Br-terminated Ge(111) with one Br per top-layer Ge atom, etch step (*Ge)3GeBr + HF(g) → (*Ge)3GeF + HBr(g) (HF replacing Br), 1.25 nm² cell; ωB97M-V//r2SCAN+rVV10 (remark: r2SCAN+rVV10 missed its lab check on barriers; a higher saddle may lie on the way); E(TS) − E(adsorbed state) 1.64 eV; transition state energy with respect to the separated reactants 1.47 eV; activation energy of the reverse reaction, measured from the adsorbed products 1.16 eV
hydroxylated bixbyite In2O3(111), with 3.4 bridging OH per nm², N atom (in C8H25HfN4; bonded to H, 2 C and Hf; donating an H bond to O) of reacted Hf(NMe2)4 (turned into C8H25HfN4 (with H from the slab, on In and O)), coverage 0.56 per nm²; r2SCAN+rVV10 (remark: other products may be lower); N-H bond distance 1.05 Å; N-C bond distance 1.47 Å; N-Hf bond distance 2.35 Å; H-to-acceptor separation in the H bond donated to oxygen 1.60 Å; height z (z = 0 at the top heavy atom of the adsorbate-free surface) 1.9 Å
clean β-Si$_{3}$N$_{4}$(0001) slab, C atom (in C6H17N2Si; bonded to 3 H and N; C-N 1.49 Å) of reacted SiMe2(NMe2)2 (split into C6H17N2Si (on N and Si) and H (on N)), coverage 0.67 per nm²; PBEsol ΔSCF on r2SCAN+rVV10 geometries (remark: not checked against measurements; the surface is metastable, as it has a lower form; other products may be lower); C 1s binding energy shift relative to C bonded to 3 H and one N in gas-phase SiMe2(NMe2)2 -0.35 eV
ZrO$_{2}$($\bar{1}$11) (monoclinic, hydroxylated, bridging OH at 4.5 nm⁻²), surface Zr atom (bonded to 6 O, and to N of the adsorbate; 1.3 Å below the adsorbate-free surface's top heavy atom) beside intact adsorbed SiH(NMe2)3, coverage 0.75 per nm²; HSE06 ΔSCF on r2SCAN+rVV10 geometries (remark: its lab check passed, but had no case like this; its calibration, in a metal, may not carry over; a bond of the surface opens; less sure for a transition metal in a compound); E$_{B}$(Zr 3d5/2) (adsorbate-free surface E$_{vac}$ = 0, calibrated to one experimental line) 186.36 eV
pristine Cu$_{2}$O(111), surface Cu atom (bonded to O, and to N of the adsorbate; 0.4 Å below the adsorbate-free surface's top heavy atom) beside reacted SiH2(NEt2)2 (split into C8H21N2Si (on Cu and O) and H (on Cu)), coverage 0.81 per nm²; PBEsol ΔSCF on r2SCAN+rVV10 geometries (remark: its lab check passed, but had no case like this; another termination may be more stable; the surface is metastable, as it has a lower form; includes a rearrangement of the slab; other products may be lower; less sure for a transition metal in a compound); Cu 2p3/2 BE shift from the substrate signal 0.60 eV
α-Al$_{2}$O$_{3}$ (0001) (hydroxylated, bridging OH: 15.3 nm⁻²), Hf atom (in a molecule with no bond to the surface; bonded to 4 N) of intact adsorbed Hf(NEtMe)4, coverage 0.73 per nm²; r2SCAN ΔSCF on r2SCAN+rVV10 geometries (remark: its lab check passed, but had no case like this; its calibration, in a metal, may not carry over; less sure for a transition metal in a compound); E$_{B}$(Hf 4f7/2) (adsorbate-free surface E$_{vac}$ = 0, calibrated to one experimental line) 19.83 eV
Ti_Ga-doped α-Ga$_{2}$O$_{3}$ (R-3c) at 3.12% Ga-site occupancy (1.3×10^21 cm^-3), periodic array of neutral dopants, at the undoped r2SCAN lattice, site symmetry 1, no spin-orbit coupling; HSE06 on r2SCAN geometries (remark: not checked against measurements; another form is close in energy, and other methods may prefer it; other states lie between the host-like edges); theoretical gap between occupied and unoccupied bands of the doped supercell at the sampled k-points 1.365 eV
[Sn(C$_{2}$O$_{4}$)(OH)$_{2}$(H$_{2}$O)$_{2}$](aq) + C$_{2}$H$_{2}$O$_{4}$ ⇌ [Sn(C$_{2}$O$_{4}$)$_{2}$(H$_{2}$O)$_{2}$](aq) + 2 H$_{2}$O, ligand, in any protonation state: oxalate; ωB97M-V/SMD//B3LYP-D4 with 12 explicit outer waters (remark: not checked against measurements, and ωB97M-V/SMD's mean absolute error on binding constants is 2.5 log units); log_10 K (25 °C) 4.0; standard-state reaction Gibbs free energy (25 °C) -22.7 kJ/mol
rutile GeO$_{2}$ [P4$_{2}$/mnm], Ir-for-Ge substitution (Ir$_\text{Ge}$), net spin 2 μB at charge +1 and 1 μB at charge 0; r²SCAN (remark: such energies were too low in their lab check); vertical photoluminescence energy for electron capture at charge +1 0.99 eV; vertical optical ionization energy, electron to the conduction band, initial charge state 0 2.31 eV; vertical PL energy, valence band hole captured by the defect at q = 0 0.19 eV; E$_{opt}$ (vertical), hole photoionization to the valence band from charge +1 1.51 eV
GaN, layered hexagonal, buckling suppressed by constraint, cation-site dopants Li (8.33%) and Ta (8.33%), stress-free, one quasi-random Ga40Li4Ta4N48 cell; HSE06 on r2SCAN+rVV10 geometries (remark: not checked against measurements); relative energy (wurtzite phase = 0) 266.6 meV per formula unit
CH$_{3}$OH* → CH$_{3}$O* + H* on Rh(211) at a MeCp precoverage of 1.7 nm⁻², 1.78 nm² cell; harmonic transition-state theory on r2SCAN+rVV10//rev-vdW-DF2 (remark: the same calculation in rev-vdW-DF2 missed its lab check on clean surfaces' barriers; the layer has a lower arrangement that the search missed; the slab's lower magnetic state isn't used); lg(k$_{fwd}$/s⁻¹) at 200 °C 8.6; lg(k$_{fwd}$/s⁻¹) at 300 °C 9.3; lg(k$_{fwd}$/s⁻¹) at 400 °C 9.9; log10 of the reverse rate constant in s⁻¹ at 300 °C, per site at unit coverages 3.7
amorphous In-Ga-Zn oxide (In:Ga:Zn = 1:1:2), O atom (bonded to 1 Ga and 2 Zn; 3.22 Å from the defect) at an O vacancy (charge +2; the missing O was bonded to 1 Ga and 3 Zn; nearest metals Zn at 2.2 Å, Zn at 2.3 Å, Zn at 2.3 Å, Ga at 2.7 Å and Zn at 3.2 Å); r²SCAN (remark: such values missed their lab check; a learned potential made the glass); C_Q(¹⁷O) 4.66 MHz; electric field gradient asymmetry parameter 0.11
α-cristobalite SiO$_{2}$ (101), 4.9 OCH$_{3}$ nm⁻², recoil ejection of O from the surface, kick along the outward normal to the O atom, which has 2 O-Si bonds to the surface and lies 3.31 Å below the highest atom, 1.63 nm² cell at 0 K; HSE06 on r2SCAN geometries (remark: not checked against measurements); energy cost of removing a neutral oxygen atom with all atomic positions fixed 9.29 eV
cleavage of the Ge-Ge linkage in the Ge cluster model GeH$_{2}$(OH)-GeH$_{3}$ by aqueous F⁻ together with NH$_{4}$⁺, 3 further explicit waters, etchant at 1 mol/L, its parts already together, associative path; ωB97M-V/SMD//B3LYP-D4 (remark: this method missed its lab check; the change with temperature is unreliable; ωB97M-V's barriers for Ge and SiGe are far above those from measured etch rates); effective activation Gibbs energy at 80 °C (maximum rise above the lowest preceding minimum, reactants included) 135.7 kJ/mol; log10 of the per-bond transition state theory rate in s⁻¹ at 80 °C with 1 M preformed etchant complex -7.2
the reaction Al(CH3CH(CH2)CH3)F* → AlF* + CH3CH(CH2)CH3* on Al-terminated Ni2Al3(10-11); optB88-vdW//rev-vdW-DF2 (remark: the same calculation in rev-vdW-DF2 missed its lab check); E$_{TS}$ − E$_{IS}$, with the adsorbed reactant as initial state 0.72 eV
gas-phase conversion of WBr5 to W(OOH)Br4 via protonolysis by H2O2 with release of HBr; transition-state theory with Eckart tunneling on PW6B95-D3(BJ)//ωB97X-D3(BJ) (remark: the same calculation in ωB97M-V missed its lab check on rates; strong spin-orbit coupling is left out); log10 of the high-pressure-limit rate constant (cm³ molecule⁻¹ s⁻¹) at 100 °C -17.8; log10 of the high-pressure-limit rate constant (cm³ molecule⁻¹ s⁻¹) at 200 °C -17.1; log10 of the high-pressure-limit rate constant (cm³ molecule⁻¹ s⁻¹) at 300 °C -16.7; log10 of the high-pressure-limit rate constant (cm³ molecule⁻¹ s⁻¹) at 400 °C -16.3